First-principles data

1L-SnSe$_2$ on polar 1L-CuInP$_2$Se$_6$, √3×√3 on 1×1 cells, rotated by 30°, the polar layer strained to fit, the polar layer's dipole away from SnSe2, which lies on its side without the Cu by rev-vdW-DF2 (remark: not checked against measurements) => valence band maximum of SnSe$_2$ relative to the vacuum level below the polar layer -5.722 eV, CB offset of SnSe$_2$ measured from the polar layer's CB edge 0.147 eV, E$_{CBM}$(SnSe$_2$) − E$_{vac}$(below the polar layer) -4.962 eV
1L-SnSe$_2$ on polar 1L-In$_2$S$_3$ (α-In$_2$Se$_3$ type), 1×1 on 1×1 cells, the polar layer strained to fit, the polar layer's dipole away from SnSe2, which lies on its sixfold side by HSE06 on r²SCAN+rVV10 geometries (remark: not checked against measurements) => valence band maximum of SnSe$_2$ relative to the vacuum level below the polar layer -4.855 eV, CB offset of SnSe$_2$ measured from the polar layer's CB edge 0.466 eV, E$_{CBM}$(SnSe$_2$) − E$_{vac}$(below the polar layer) -3.368 eV